| Crystal | Space group | Case | Method | Result |
|---|---|---|---|---|
| ordered Hf0.75Ti0.25N | Cmmm, #65 | - | DFT-HSE06 | energy of formation -1.76 eV/atom |
| WTiS2Se2 | P-6m2, #187 | keeping the WNbS2Se2 lattice | SCAN | density of states within about 0.2 eV of the Fermi level 0.144 states/eV per atom |